Simulation summary

Crystal & Space group & Method & Remark & net spin moment [μB per atom] \\
\hline
tetragonal BaTl$_4$ & I4/mmm, No. 139 & r2SCAN & - & 0.00 \\
Cs2PbF4 & I4/mmm & r2SCAN & - & 0.00 \\
TmRh4B4 & P42/nmc & r2SCAN & 4f moments left out & 0.00 \\
tetragonal BiSbO$_3$ & P4$_1$, No. 76 & r2SCAN & - & 0.00 \\
ferroelectric LiNbO3 & R3c & HSE06 & - & 0.00 \\
tetragonal NaICl$_4$ & P4/mcc, No. 124 & r2SCAN & - & 0.00 \\
NaLi3Au2In2 & P-4m2 & PBEsol & - & 0.00 \\
Heusler YCu$_2$In & - & r2SCAN & - & 0.00 \\
tetragonal RbMgAs & P4/nmm, No. 129 & r2SCAN+rVV10 & - & 0.00 \\
tetragonal CuCl & I4/m, No. 87 & r2SCAN+rVV10 & - & 0.00 \\
orthorhombic ordered Na$_{0.25}$Li$_{0.75}$I & Pmn2$_1$, No. 31 & r2SCAN+rVV10 & - & 0.00 \\
hexagonal Zr$_6$OsSb$_2$ & P$\bar{6}$2m, No. 189 & r2SCAN & - & 0.00 \\
tetragonal LiLaBiAs & P4/nmm, No. 129 & PBEsol & - & 0.00 \\
hexagonal Ba$_3$IrN$_3$ & P6$_3$/m, No. 176 & PBEsol & - & 0.00 \\
CdBrCl & P3m1 & rev-vdW-DF2 & - & 0.00 \\
hexagonal YAg$_5$ & P6/mmm, No. 191 & r2SCAN & - & 0.00 \\